Simulation summary

Q: What does r2SCAN on r2SCAN+rVV10 geometries give for a surface Zr atom (bonded to 6 O, and to N of the adsorbate; 1.0 Å below the adsorbate-free surface's top heavy atom; one of 3 alike) beside intact adsorbed ZrCp(NMe2)3 on clean (-111)-oriented monoclinic ZrO2 surface (surface concentration Γ = 0.75 nm⁻²)?
A: The Bader atomic charge q(Zr) in the electronic ground state is 2.63 e, the Bader charge on core-ionised Zr, counting the hole's positive charge is 2.65 e and the max–min spread in initial-state Zr 3d5/2 chemical shifts among like atoms is 0.39 eV.